Calculated properties

Calculations on As on Ga's site near the interface of Al2O3 on In0.5Ga0.5As(110) (5.0 Å into the In0.5Ga0.5As from interface 2, the lower (110) face of In0.5Ga0.5As against Al2O3, at a site bonded to 4 As) with TASK (remark: one site in one model; the same calculation in HSE06 missed its lab check) yield a transition level above valence band of In0.5Ga0.5As (+2/+1) of 0.03 eV and a transition level above valence band of In0.5Ga0.5As (+1/0) of 0.40 eV.
With r2SCAN meta-GGA, we obtain for an In vacancy near the interface of pseudomorphic In0.5Ga0.5As on InP(001) (5.1 Å into the In0.5Ga0.5As from interface 1, at a site bonded to 4 As) (remark: one site in one model; one charge is only metastable; the defect moves or rebonds away from this site; not converged with the cell's size; the same calculation in HSE06 missed its lab check) a transition level above valence band of In0.5Ga0.5As (+3/+1) of -0.21 eV, a transition level above valence band of In0.5Ga0.5As (+2/+1) of -0.44 eV, a transition level above valence band of In0.5Ga0.5As (+1/0) of 0.53 eV and a transition level above valence band of In0.5Ga0.5As (+1/-2) of 0.23 eV.